{"formula": "solid In(C4H10NO)(Me)2 (C4H10NO has SMILES CNCCC[O-])", "case": "molecular crystal, space group P21, 2 formula units per primitive cell, hypothetical packing copied from the Ga analogue", "xc": "rev-vdW-DF2", "remark": "this method missed its lab check on differences between like compounds; the real compound may be bridged, and far less volatile; this functional's sublimation energies depend on the pseudopotentials", "sublimation energy excluding zero-point and thermal contributions [kJ mol⁻¹]": 122.8, "enthalpy change on sublimation at 298 K [kJ mol⁻¹]": 116.5, "negative of the intermolecular lattice energy [kJ mol⁻¹]": 133.8, "energy change upon gas-phase geometry optimization of a molecule extracted from the crystal [kJ mol⁻¹]": -11.0}
{"formula": "elementary step CH* → C* + H* on TiN(100) (N/Ti-terminated)", "xc": "r2SCAN+rVV10//rev-vdW-DF2", "remark": "the same calculation in rev-vdW-DF2 missed its lab check", "activation energy from the adsorbed reactant [eV]": 1.50}
{"formula": "gaseous CHF2Cl", "case": "name: chlorodifluoromethane", "xc": "ωB97M-V without VV10//ωB97X-D3(BJ)", "magnitude of the dipole moment [D]": 1.44, "mean static electronic polarizability volume α′ [Å^3]": 4.68}
{"formula": "non-crystalline In–Ga–Zn oxide with [In]:[Ga]:[Zn] = 3:1:2", "case": "In atom (neighbours O at 2.03, 2.05, 2.17, 2.19 and 2.43 Å; H at 2.31 Å; nearest metal Zn at 2.91 Å; 2.31 Å from the defect) at interstitial H (charge 0; as H on metal; nearest metals Zn at 1.8 Å, In at 2.3 Å, In at 2.8 Å, Zn at 3.0 Å and Ga at 3.1 Å)", "xc": "HSE06 on r2SCAN geometries", "remark": "a learned potential made the glass; the structure isn't a minimum in HSE06; this form is never the stable one in HSE06", "local s spin magnetization inside the PAW sphere [electrons]": -0.005, "p-projected spin density integrated over the atomic PAW sphere [electrons]": -0.001, "local d spin magnetization in the PAW sphere [electrons]": 0.006}
{"formula": "Si(100)-(2×1), with one OH and one H on each dimer, and every OH on the same side of the row", "case": "reaction O-H* + AlMe3 → O-AlMe2* + CH4 (first ligand exchange), 1.18 nm² cell", "xc": "r2SCAN+rVV10", "remark": "its k-points omit Γ, so the gap may be too wide", "slab LUMO energy relative to vacuum after the reaction step (any gaseous product removed) [eV]": -3.73}
{"formula": "Cu", "sg": "Fm3̄m, no. 225", "case": "freestanding 4.95-nm-thick (111)-oriented thin film, number of atomic layers N = 24", "xc": "PBEsol on rescaled r2SCAN geometries", "remark": "not checked against measurements", "excess energy with respect to bulk at 0 K [eV/atom]": 0.046, "surface excess energy based on nominal area at 0 K [J/m^2]": 1.61}
{"formula": "isolated system of one neutral copper atom and one neutral tungsten atom", "case": "lowest electronic state found, relative to the separated-atom limit", "xc": "scalar-relativistic ωB97M-V", "remark": "not checked against measurements", "pair interaction energy at an interatomic distance of 0.35 Å [eV]": 7594.8, "pair interaction energy at an interatomic distance of 0.4 Å [eV]": 5113.1, "pair interaction energy at an interatomic distance of 0.45 Å [eV]": 3568.0, "pair interaction energy at an interatomic distance of 0.5 Å [eV]": 2558.1, "pair interaction energy at an interatomic distance of 0.6 Å [eV]": 1365.0, "pair interaction energy at an interatomic distance of 0.7 Å [eV]": 738.0}
{"formula": "ZnSe", "sg": "F4̄3m, no. 216", "case": "intrinsic stacking fault (ISF) on (111), ε_zz = +3% (z ∥ plane normal), enthalpy at the corresponding fixed σ_zz", "xc": "HSE06 on r2SCAN geometries", "remark": "not checked against measurements", "planar fault energy [mJ/m²]": 8.7}
{"formula": "Au2Ga", "sg": "Cmc21", "case": "r2SCAN structure, axes a < c < b", "xc": "HSE06", "average carrier speed at the Fermi level [×10⁵ m/s]": 9.91}
{"formula": "hydroxyl-covered monoclinic HfO₂(1̄11) with OH densities of 2.3 nm⁻² (terminal) and 2.3 nm⁻² (bridging)", "case": "C atom (bonded to H and 2 C; one of 2 alike) of intact adsorbed pyrrole, surface coverage 0.76 nm⁻²", "xc": "r2SCAN ΔSCF on r2SCAN+rVV10 geometries", "remark": "not checked against measurements", "core-level C 1s binding-energy shift (relative to C bonded to H and 2 C in gaseous pyrrole) [eV]": -0.52, "initial-state part of the C 1s shift (relative to C bonded to H and 2 C in gaseous pyrrole) [eV]": 0.75, "final-state (screening) part of the C 1s shift (relative to C bonded to H and 2 C in gaseous pyrrole) [eV]": -1.27}
{"formula": "ZnInGaO₄", "sg": "R3m, no. 160", "case": "substitutional calcium on the zinc site, ordered model, charge q = 0, n_def = 1×10²⁰ cm⁻³", "xc": "PBEsol (partly with r2SCAN force constants) + T-matrix and Boltzmann transport", "remark": "the same calculation in r2SCAN missed its lab check; the real, disordered material conducts heat much less well", "mean phonon-defect scattering rate τ⁻¹ at 0.5 THz from the force-constant perturbation V_K alone [ns⁻¹]": 0.026, "mean phonon-defect scattering rate τ⁻¹ at 1 THz from the force-constant perturbation V_K alone [ns⁻¹]": 0.37, "mean phonon-defect scattering rate τ⁻¹ at 1.5 THz from the force-constant perturbation V_K alone [ns⁻¹]": 3.1, "mean phonon-defect scattering rate τ⁻¹ at 2 THz from the force-constant perturbation V_K alone [ns⁻¹]": 9.1, "mean phonon-defect scattering rate τ⁻¹ at 3 THz from the force-constant perturbation V_K alone [ns⁻¹]": 48, "mean phonon-defect scattering rate τ⁻¹ at 4 THz from the force-constant perturbation V_K alone [ns⁻¹]": 16}
{"formula": "gaseous MnH(CO)2", "case": "name: dicarbonylhydridomanganese", "xc": "CCSD(T)//ωB97X-D3(BJ)", "remark": "not checked against measurements; spin-contaminated", "anion vertical detachment energy [eV]": 1.79}
{"formula": "the gas-phase ligand exchange BF3 + BCl3 → BClF2 + BCl2F", "xc": "ωB97M-V//ωB97X-D3(BJ)", "remark": "not checked against measurements", "298 K enthalpy of the transition structure for elementary step 2 of 2 on the singlet PES relative to infinitely separated reactants [kJ mol⁻¹]": 54.5}
{"formula": "N₂ adsorption complex on clean Rh(111)", "case": "1.01 intact molecules per nm²", "xc": "r2SCAN+rVV10", "sum of the net atomic Bader charges over the adsorbate [e]": -0.18, "ΔWF on adsorption [eV]": 0.01}
{"formula": "O vacancy with added N near the interface of orthorhombic Hf0.5Zr0.5O2(100) on amorphous SiO2", "case": "0.7 Å from interface 1, on the orthorhombic Hf₀.₅Zr₀.₅O₂ side", "xc": "HISS", "remark": "one site in one model; not checked against measurements", "binding energy with respect to atomic N (positive = exothermic binding), q = 0 → 0 [eV]": 5.97, "binding energy (positive if bound) relative to a free N atom (Fermi level at the CBM of orthorhombic Hf0.5Zr0.5O2) [eV]": 8.80}
{"formula": "Al vacancy on Al-terminated D023 Al3Zr(001)", "case": "bulk-truncated surface, most stable termination", "xc": "RPBE + transition-state theory with r2SCAN vibrations", "remark": "the same calculation in r2SCAN missed its lab check on pure metals' adatoms; this ideal face wouldn't be stable in equilibrium", "common logarithm of the diffusion coefficient of the individual defect in cm²/s at 300 °C": -5.7, "log10(δD_s / cm³ s⁻¹) at 100 °C, stoichiometric crystal": -19.8, "log10(δD_s / cm³ s⁻¹) at 300 °C, stoichiometric crystal": -16.5, "log10(δD_s / cm³ s⁻¹) at 400 °C, stoichiometric crystal": -15.6}
{"formula": "Mo(110), with half a layer of O in threefold hollows (2×1)", "case": "Ti atom (in C6H18N3Ti; bonded to 3 N, and to 2 O of the surface) of the adsorbed product of the step Ti(NMe2)4 → Ti(NMe2)3* + NMe2*, coverage 0.89 per nm²", "xc": "RPBE ΔSCF on r2SCAN+rVV10 geometries", "remark": "not checked against measurements; the product may have lower forms; less sure for a transition metal in a compound", "core-level Ti 2p3/2 binding-energy shift (relative to Ti bonded to 4 N in gaseous Ti(NMe2)4, after adding the adsorbate-free surface's work function) [eV]": -0.23}
{"formula": "Al(CH₃)Cl₂* fragmentation step giving AlCl₂* + CH₃* on an W(110) slab", "xc": "optB88-vdW//rev-vdW-DF2", "remark": "this method puts whole depositions too far uphill; a pose with a barely broken bond is lower", "ΔE_rxn (species adsorbed separately) [eV]": 0.03}
{"formula": "CCN adsorbed on Ni-terminated δ-Ni2Si(100) (axes b < a < c)", "xc": "RPBE//rev-vdW-DF2", "remark": "the same calculation in rev-vdW-DF2 missed its lab check", "formation energy (gas-phase references: CH₄, NH₃, H₂) [eV]": 5.34}
{"formula": "bulk Si (Fd-3m) containing Te_Si defects at a site fraction of 1.56% (7.7×10²⁰ cm⁻³)", "case": "periodically doped with neutral impurities, r2SCAN cell parameters from before doping, excluding SOC", "xc": "HSE06 on r2SCAN geometries", "remark": "not checked against measurements", "number of conduction-band electrons per donor": 2, "computed undoped band-gap energy E_g0 [eV]": 1.142}
{"formula": "PtAl2", "sg": "Fm-3m", "case": "(221) surface, outer planes as cut: Pt/Al2/Pt/Al2 at depths of 0.0/0.5/1.0/1.5 Å", "xc": "RPBE//rev-vdW-DF2", "remark": "not checked against measurements", "work function φ [eV]": 4.2}
{"formula": "wurtzite GaN containing 4.17 at.% boron relative to total cations", "case": "(0001) layer biaxially strained by 0%, one Ga₄₆B₂N₄₈ quasirandom cell, no configurational averaging", "xc": "LDA", "remark": "not checked against measurements", "static relative permittivity ε_r normal to c at constant strain": 9.79, "static dielectric tensor component ε_33 at fixed strain": 10.76}
{"formula": "gas-phase DEA reaction TaCl(NH₂) + e⁻ → Ta(NH₂)⁻ + Cl", "xc": "PBE0-D3(BJ)//ωB97X-D3(BJ)", "remark": "not checked against measurements; a ground state's spin is unsure", "thermochemical onset at 0 K [eV]": 4.72}
{"formula": "NiAl", "sg": "Pm-3m", "case": "interstitial N, most stable site, N next to 2 Ni and 4 Al", "xc": "r2SCAN", "N LVM energy (lowest of 3 modes, fixed host) [meV]": 54, "N vibrational energy ħω (middle of three modes, frozen host lattice) [meV]": 54, "energy of the highest of the three local vibrational modes of N in a frozen host lattice [meV]": 92}
{"formula": "amorphous SiO2 with 4.1 OH per nm²", "case": "gain peak (mostly the O-H stretch of weakly hydrogen-bonded OH bonded to Si) in the infrared difference spectrum (after less before, reacting groups only, field normal to the surface, 20 cm-1 line width) of the step O-H* + Si(nPr)Cl3 → O-Si(nPr)Cl2* + HCl, 1.5 nm² cell", "xc": "r2SCAN+rVV10", "remark": "not checked against measurements; one small patch, and a learned potential made the glass; the product may have lower forms", "ΔI_IR gained per cell (equal-height single line) [km/mol]": 13}
{"formula": "amorphous indium zinc oxide with an atomic In:Zn ratio of 1:1", "case": "In atom (with a share of the trapped electrons; neighbours O at 2.16, 2.17 and 2.17 Å; nearest metal In at 2.93 Å; 3.91 Å from the defect) at interstitial H (charge -1; as a hydroxyl; nearest metals Zn at 2.5 Å, Zn at 2.5 Å, Zn at 2.6 Å, In at 2.6 Å and In at 2.6 Å)", "xc": "LAK on r2SCAN geometries", "remark": "such values missed their lab check, which had only other elements; a learned potential made the glass; metals trap two of the electrons, and in HSE06 such forms are almost never as stable as charge +1", "¹¹⁵In quadrupole coupling C_Q (eQV_zz/h) [MHz]": -362, "η_Q": 0.18}
{"formula": "tetragonal (P42/nmc) ZrO2 with Pr on 6.25% of the cation sites and compensating vacancies on 1.56% of the O sites", "case": "stress-free, one quasi-random Zr30Pr2O63 cell", "xc": "PBEsol", "remark": "not checked against measurements", "⟨ε_∞⟩": 5.51}
{"formula": "Sn(NMe2)4 adsorbed on bare Si0.5Ge0.5(100), with buckled dimers (p(2×2))", "case": "0.82 intact molecules per nm²", "xc": "r2SCAN+rVV10", "remark": "one random arrangement of the alloy; at best metastable, as a reacted form is lower in r2SCAN+rVV10", "slab deformation energy [eV]": 0.61, "E_def(adsorbate) [eV]": 0.97, "adsorbate-surface interaction energy relative to the deformed fragments [eV]": -3.50, "E_ads,nl (nonlocal dispersion part of the adsorption energy) [eV]": -0.79}
{"formula": "HfSiO₄", "sg": "I4₁/amd, no. 141", "case": "silicon-on-hafnium antisite, charge state +2, total spin 1, approximate point group C1", "xc": "DD-PBE0 on HSE06 geometries", "remark": "a lower, rearranged state exists", "total spin population on the Hf atoms [electrons]": -0.02, "total spin population on the O atoms [electrons]": 2.05, "total spin population on the Si atoms [electrons]": -0.03}
{"formula": "[SeO₃]²⁻(aq)", "case": "TPY-3 geometry, singlet spin state", "xc": "ωB97M-V/SMD//B3LYP-D4 with 12 explicit outer waters", "average total charge on the outer waters (IAO analysis) [e]": -0.74}
{"formula": "CH₂NH(ads) on the mixed Ni–Si termination of NiSi(010) (unit cell edges b < a < c)", "xc": "rev-vdW-DF2", "remark": "this method missed its lab check on binding energies", "Gibbs free energy change on adsorption (harmonic) at 200 °C and 10 Pa [eV]": -1.10, "Gibbs free energy change on adsorption (harmonic) at 300 °C and 10 Pa [eV]": -0.82, "Gibbs free energy change on adsorption (harmonic) at 400 °C and 10 Pa [eV]": -0.55}
{"formula": "free-standing (100) slab of polar orthorhombic (Pca21) Hf₀.₅Zr₀.₅O₂ with 6 cation layers", "case": "polarization along the c axis, alternating Hf/Zr layers, coverage of 2 H₂O per 26 Å² on each surface", "xc": "r2SCAN+rVV10", "remark": "not checked against measurements; sensitive to the arrangement of H; the k-mesh can miss a band edge", "E_vac − E_CBM(bulk) at the positive polar face [eV]": 1.60, "electron affinity of the P− face measured from the bulk E_C [eV]": 1.51}